First-principles data

- the reaction AlCl3* + ScBr3* → AlBrCl3* + ScBr2* on Al/Sc-terminated Al3Sc(111): optB88-vdW//rev-vdW-DF2 (remark: this method puts whole depositions too far uphill) reaction energy relative to isolated adsorbed species, without coadsorbate interactions 1.31 eV
- Cl-covered Si(001)-2×1, strained by +1.5% in its plane, reaction SiH4(g) + Cl* → H* + SiH3Cl(g) (exchange with a surface group; the two bonds swap partners) at a surface Si atom, 2.44 nm² cell: ωB97M-V//r²SCAN+rVV10 with a CCSD(T) cluster correction (remark: not checked against measurements) adsorption energy before reaction (negative if bound) -0.15 eV, reaction energy after desorption of the gaseous product, relative to the separated reactants -0.02 eV, reaction energy ΔE, separated reactants → adsorbed products (before desorption) -0.16 eV, desorption energy of the volatile product 0.14 eV
- 4H-SiC, missing C atom next to C-site P, 4H polytype, charge +2, spin 1/2, on the quasi-cubic site of C and the quasi-cubic site of C, about C1 symmetry, nucleus: Si with 3 C at 1.84 to 1.88 Å, 3.23 Å from the atom with the most spin: PBEsol on HSE06 geometries (remark: the isotropic part lacks core polarization) isotropic hyperfine interaction with the ²⁹Si nucleus -80.8 MHz, axial component b of the ²⁹Si hyperfine tensor (A∥ = a + 2b) -17.5 MHz
- gas-phase dissociative ionization e⁻ + PCl2(OSiMe3) → PCl(OSiMe3) + Cl⁺ + 2 e⁻: PBE0-D3(BJ)//ωB97X-D3(BJ) (remark: not checked against measurements) thermochemical onset at 0 K 16.47 eV
- MoO2Cl2* + BH2* → MoO2Cl* + BH2Cl* on Mo(321): harmonic transition-state theory on rev-vdW-DF2 (remark: this method missed its lab check on barriers; only an estimate, as no saddle converged; further bonds break past the saddle) 200 °C forward rate constant per site at unit coverages, log10(k/s⁻¹) -4.0, 300 °C forward rate constant per site at unit coverages, log10(k/s⁻¹) -1.1, 400 °C forward rate constant per site at unit coverages, log10(k/s⁻¹) 1.0, log10 of the reverse reaction rate per site in s⁻¹ at unit coverages and 300 °C 7.0
- amorphous InGaZnO4 generated with a cooling rate of 270 K/ps, O atom (neighbours Ga at 1.87 Å (which has 4 O), Ga at 1.89 Å (4 O), Ga at 2.04 Å (4 O); 2.21 Å from the defect) at an O vacancy holding two H (charge 0; as two H on metals; the missing O was bonded to 2 In and 2 Ga; nearest metals Ga at 1.8 Å, In at 2.1 Å, Ga at 2.4 Å, In at 2.5 Å and In at 3.6 Å): HSE06 on r²SCAN geometries (remark: such values missed their lab check; a learned potential made the glass) ¹⁷O QCC (C_Q) 5.83 MHz, asymmetry parameter η of the electric field gradient tensor 0.40
- hydroxylated α-quartz SiO2(0001) (9.7 geminal OH/nm²), C atom (in C12H33HfN4; bonded to 3 H and C; C-C 1.53 Å; one of 3 alike) of reacted Hf(NEtMe)4 (turned into C12H33HfN4 (with H from the slab, on O)), at a coverage of 0.70/nm²: r²SCAN+rVV10 (remark: other products may be lower) bonded C–H distance 1.09 Å, height along the surface normal, measured from the adsorbate-free slab's topmost heavy atom 6.5 Å
- splitting of CH3NH* into CH3* and NH* on the RuAl(100) surface with aluminum as the outermost layer: harmonic transition-state theory on optB88-vdW//rev-vdW-DF2 (remark: the same calculation in rev-vdW-DF2 missed its lab check on barriers) log10(k1/s⁻¹), forward step, T = 200 °C -8.2, log10(k1/s⁻¹), forward step, T = 300 °C -4.3, log10(k1/s⁻¹), forward step, T = 400 °C -1.5, log10 of the reverse reaction rate per site in s⁻¹ at unit coverages and 300 °C -7.0
- (42-61) twin boundary of WC (WC structure): DFT (PBEsol) (remark: not checked against measurements; a lower structure may exist; may not be converged) W_sep 4.40 J/m²
- bare Ru(0001), C atom (bonded to 3 H and Si; one of 3 alike) of intact adsorbed SiMe3(NMe2), coverage 0.99 per nm²: r²SCAN on r²SCAN+rVV10 geometries ground-state q_Bader(C) -0.70 e, peak-to-peak variation of the initial-state carbon 1s shift among like atoms 0.22 eV
- bare NiAl(110), surface Ni atom (bonded to 6 Al and 4 Ni, and to Al of the adsorbate; 0.2 Å below the adsorbate-free surface's top heavy atom) beside intact adsorbed Al(NMe2)3, coverage 1.08 per nm²: RPBE ΔSCF on r²SCAN+rVV10 geometries (remark: its lab check passed, but had no case like this) Ni 2p3/2 core-level binding energy relative to EF (calibrated against one experimental peak) 853.07 eV, Ni 2p3/2 binding energy shift relative to the substrate peak 0.20 eV
- cubic YHg (No. 221), r2SCAN lattice parameters and atomic positions: r2SCAN meta-GGA mean Fermi velocity vF 6.11 ×10⁵ m/s
- Sc-doped GaN in the planar-constrained layered hexagonal phase (33.3% cation substitution, dopants sequentially filling neighboring (0001) planes), fully relaxed Ga32Sc16N48 supercell: DFT-LDA lattice parameter a 3.455 Å, c-axis length 4.403 Å
- O vacancy in the near-interface region of SiO2 on polar-face GaN, GaN(000-1)/a-SiO2, N face, interface 2, 5.9 Å into a-SiO2, site coordinated by 2 Si, Fermi energy at the GaN valence-band edge, vs. O2 molecules: r2SCAN meta-GGA (remark: one site in one model; not checked against measurements) E^f (q = 0) 5.87 eV
- NH2/NH-terminated β-Si3N4(0001) (6.0 NH2 nm⁻², 6.0 NH nm⁻²), band of the rock of CH3 bonded to N (the 2nd highest in wavenumber of 3 such; 2 modes per cell) at the reacting site after the step N-H* + SiMe2(NMe2)2 → N-SiMe(NMe2)2* + CH4, A_cell = 1.5 nm²: r²SCAN+rVV10 (remark: not checked against measurements; the product may have lower forms) surface-normal component of the infrared intensity per cell 1.8 km/mol
- the reaction CH2C(CH2)NH2* → CH2C(CH2)NH* + H* on Si-terminated NiSi2(111): rev-vdW-DF2 (remark: not checked against measurements) reaction energy relative to isolated adsorbed species, without coadsorbate interactions -0.28 eV